DFT results

HSE06 hybrid DFT run on an O vacancy near the interface of Al2O3 on GaN(0001), 2.7 Å into the amorphous Al2O3 from interface 1, the Ga face, (0001), of GaN against Al2O3, total charge 0, reaction: the O vacancy + H2 → 2 H on its cations (remark: one path at one site in one model; not checked against measurements) finished: E_TS − E_FS = 1.69 eV
r2SCAN meta-GGA run on amorphous In-Ga-Zn oxide (In:Ga:Zn = 1:1:2), Ga atom (with a share of the trapped electrons; neighbours O at 1.87, 1.88 and 1.89 Å; nearest metal Ga at 2.55 Å; 1.83 Å from the defect) at an O vacancy (charge 0; the missing O was bonded to 2 Ga and 1 Zn; nearest metals Ga at 1.5 Å, Ga at 1.8 Å, Ga at 3.2 Å, Zn at 3.3 Å and Zn at 3.4 Å) (remark: such values missed their lab check; a learned potential made the glass; includes a lasting rearrangement of the glass) finished: C_Q(⁷¹Ga) = 12.2 MHz, η_Q = 0.35
r²SCAN+rVV10 run on zinc-blende indium phosphide, In-site B (BIn) finished: Bader charge of the B atom in charge state 0 = 0.52 e
r²SCAN+rVV10 run on initially bare MgO(100), after adsorbing 2.8 HBr per nm², 1.41 nm² cell (remark: a rebuilt layer, which a real surface needn't reach; from a provisional projection) finished: initial mean ICOHP of intact Mg–O backbonds, surface Mg later bonded to 1 added Br = -1.37 eV, average Mg-O back-bond ICOHP after surface modification (unbroken bonds, surface Mg with 1 added Br) = -1.27 eV
B2GP-PLYP-D3(BJ)//ωB97X-D3(BJ) run on the gas-phase dissociation Ru(CO)4(NMe3) → Ru(CO)4 + NMe3 (remark: not checked against measurements) finished: ΔE_diss(0 K) = 1.18 eV
HSE06 hybrid DFT run on cassiterite (tin dioxide), F-vacancy pair (FO–VSn), charge -2, spin 1/2, about C1 symmetry, nucleus: Sn with 6 O at 2.06 to 2.08 Å, 3.57 Å from the atom with the most spin (remark: the isotropic part lacks core polarization) finished: smallest-magnitude ¹¹⁹Sn A-tensor principal component = 22.1 MHz, ¹¹⁹Sn hyperfine A-tensor eigenvalue with the second-largest absolute value = 24.1 MHz, tin-119 hyperfine tensor eigenvalue with the largest absolute value = 25.3 MHz
optB88-vdW//rev-vdW-DF2 run on SiH3 adsorbate on a tetragonal MoSi2(112) slab with Si termination and a pre-existing O adlayer of 7.3 atoms nm⁻², 1.24 nm² cell (remark: the same calculation in rev-vdW-DF2 missed its lab check on clean surfaces; the surface itself rearranges; the layer rearranges into a lower form than its reference; the layer has a lower arrangement that the search missed; may include a further rebuilding of the surface) finished: formation energy relative to SiH4(g) and H2(g) = -1.06 eV, adsorption energy difference from the bare surface (positive if weaker) = -0.26 eV
r²SCAN+rVV10 run on otherwise H-covered GaN(0001), reaction GaH(g) + NH2* → NH(GaH2)* (insertion in a surface bond) at a surface Ga atom, H on three top atoms in four, a neighbouring Ga bears H, 1.05 nm² cell (remark: the surface rearranged as it relaxed) finished: d_Ga-N (new bond, final state) = 1.81 Å, d_Ga-H (new bond, final state) = 1.80 Å
DFT (PBEsol) run on Ca-substituted m-phase HfO2 (P21/c) with a Ca cation fraction of 3.12% and a compensating O-vacancy fraction of 1.56%, clamped to the polar phase's (001) plane at +3% biaxial strain, in its own lowest orientation, one quasi-random Hf31CaO63 cell (remark: not checked against measurements) finished: smallest of the three pseudocubic lattice parameters = 5.087 Å, intermediate pseudo-cubic cell parameter = 5.172 Å, longest pseudocubic lattice parameter = 5.389 Å
harmonic transition-state theory on RPBE//rev-vdW-DF2 run on the reaction CH2CH* + O* → CH2C* + OH* on Ir(211) finished: log10 of the forward rate constant in site⁻¹ s⁻¹ at 200 °C and unit coverages = -7.2, log10 of the forward rate constant in site⁻¹ s⁻¹ at 300 °C and unit coverages = -3.7, log10 of the forward rate constant in site⁻¹ s⁻¹ at 400 °C and unit coverages = -1.3, log10 of the backward rate constant in site⁻¹ s⁻¹ at 300 °C and unit coverages = -2.0
r2SCAN meta-GGA run on SnO2 (P42/mnm) with Nb on 2.08% of the Sn sites (5.7×10²⁰ cm⁻³), periodic array of neutral dopants, at the undoped r2SCAN lattice, no spin-orbit coupling (remark: not checked against measurements; dopant states pin the Fermi level, so the carrier count is an estimate) finished: host-core-aligned shift of the valence band maximum (VBM) with doping = -0.019 eV, VBM spectral weight = 98 %, Nb share of the VB edge = 0.0 %, E_C(doped) − E_C(undoped) with the host cores aligned = 0.046 eV, conduction-band-edge spectral weight after doping = 97 %, Nb-projected weight of the conduction-band edge = 0.5 %
HSE06-D3(BJ) on r²SCAN+rVV10 geometries run on 0°-aligned MoS2/MoS2 bilayer with both layers on AbA sites, at +1% biaxial strain, sites lettered from the bottom, anions in capitals (remark: not checked against measurements; sensitive to the layer spacing, which this method didn't relax) finished: total energy minus that of the AbA BcB stacking sequence = 118.71 meV per unit cell